{"formula": "CsCO2N5", "sg": "C2/c", "xc": "DFT (r2SCAN)", "remark": "with most of the surface rearranged", "elongation of the equilibrium crystal shape": 1.32, "equilibrium crystal shape (ECS) flatness": 1.33, "Wulff area fraction of the main facet family [%]": 43, "Wulff-averaged surface energy [J m-2]": 0.10, "formation energy of a 5 nm nanoparticle [eV/atom]": -0.134, "sphericity Ψ of the equilibrium particle shape": 0.85}
{"formula": "LiGeSbTe3", "sg": "P3m1", "xc": "r2SCAN+rVV10", "elongation of the equilibrium crystal shape": 1, "equilibrium crystal shape (ECS) flatness": 1.02}
{"formula": "Fe6Ge5", "sg": "C2/m", "xc": "DFT (r2SCAN)", "elongation of the equilibrium crystal shape": 1.12, "equilibrium crystal shape (ECS) flatness": 1.076, "Wulff area fraction of the main facet family [%]": 25, "Wulff-averaged surface energy [J m-2]": 1.23, "formation energy of a 5 nm nanoparticle [eV/atom]": 0.177, "sphericity Ψ of the equilibrium particle shape": 0.94}
{"formula": "AlB2-type ScB2", "xc": "DFT (r2SCAN)", "elongation of the equilibrium crystal shape": 1.02, "equilibrium crystal shape (ECS) flatness": 1, "Wulff-averaged surface energy [J m-2]": 2.535, "formation energy of a 5 nm nanoparticle [eV/atom]": -0.696, "sphericity Ψ of the equilibrium particle shape": 0.92}